Computed values

rev-vdW-DF2 predicts that a nanosheet of CoI2 has a formation energy per atom of -0.25 eV per atom.